crystal & system & theory & remark & energy of the segregated solute minus that of the solute on a substitutional site in bulk Ru [eV] \\
\hline
Mn at the Σ13 (31-40) symmetric tilt grain boundary about [0001] in hcp Ru & substituting for Ru 0.7 Å from the boundary plane, one solute atom per 0.83 nm² & r²SCAN & this method missed its lab check & -0.30 \\